Computed values

According to SevenNet-0 (machine-learned potential), Cu8 Pb1 (space group I4/mmm, no. 139) has a cell volume per atom of 13.6 Å3/atom. At the HSE06 level, Co2 Cu2 Ni3 (space group Cm, no. 8) (remark: doubtful: the cell isn't fully relaxed) shows a cell volume per atom of 11.9 Å3/atom. At the r2SCAN level, ordered Mg₀.₅Hg₀.₂₅Zn₀.₂₅Se₀.₂₅Te₀.₇₅ (space group Pmm2, no. 25) shows a cell volume per atom of 31.1 Å3/atom. According to PBEsol, Co5 Ir2 Pt3 (space group P3m1, no. 156) (ε_biax = +1.5% in the (0001) plane) has a cell volume per atom of 13.1 Å3/atom. At the r2SCAN level, Mn2Fe2Al7 (space group C2/m) shows a cell volume per atom of 13.9 Å3/atom. According to r2SCAN, Bi9 Cd4 Sr9 (space group Pbam, no. 55) (ε_biax = -1% in the (010) plane) has a cell volume per atom of 34.7 Å3/atom. At the PBEsol level, MgZnPb2P4O16 (space group C2/m) shows a cell volume per atom of 12.1 Å3/atom. At the HSE06 level, InGaS3 (space group P61) (-4.5% uniaxial strain along [0001]) shows a cell volume per atom of 23.7 Å3/atom.